Within HSE06-D3(BJ)//r²SCAN+rVV10, the reaction O-H* + HfCp(NMe2)3 → O-Hf(C5H5)(NMe2)2* + HNMe2 (HfCp(NMe2)3 = (cyclopentadienyl)tris(dimethylamido)hafnium) at a full inhibitor layer of butanoic acid (bound by nPrCOOH + OH* → C4H7O2* + H2O; 5.0 per nm²), less one molecule per cell, on amorphous HfO2 with 6.7 OH per nm² (1.19 nm² cell) (remark: not checked against measurements; a surface atom is drawn up, over an unknown barrier; an unconfirmed saddle; one patch of a glass that a learned potential made) is found to have an energy of the transition state with respect to the separated reactants of 1.01 eV, a reaction barrier from the adsorbed state of 1.98 eV and a ΔE<sub>TS</sub> = E<sub>TS</sub>(with inhibitor) − E<sub>TS</sub>(without inhibitor), best site on each surface of 2.76 eV.
Within ωB97M-V//r²SCAN+rVV10, the reaction O-H* + Ru(EtCp)(dmpd) → O-Ru(EtCp)* + Hdmpd (Ru(EtCp)(dmpd) = (2,4-dimethylpentadienyl)(ethylcyclopentadienyl)ruthenium) at a full inhibitor layer of butylphosphonic acid (bound by BuPO3H2 + OH* → PC4H10O3* + H2O; 3.4 per nm²), less one molecule per cell, on a-SiO<sub>2</sub> with a surface OH coverage of 4.1 per nm² (supercell area of 1.45 nm²) (remark: not checked against measurements; an unconfirmed saddle; one patch of a glass that a learned potential made; the slab has a lower form) is found to have an energy of the transition state with respect to the separated reactants of 0.65 eV, a reaction barrier from the adsorbed state of 1.72 eV and a ΔE<sub>TS</sub> = E<sub>TS</sub>(with inhibitor) − E<sub>TS</sub>(without inhibitor), best site on each surface of 1.10 eV.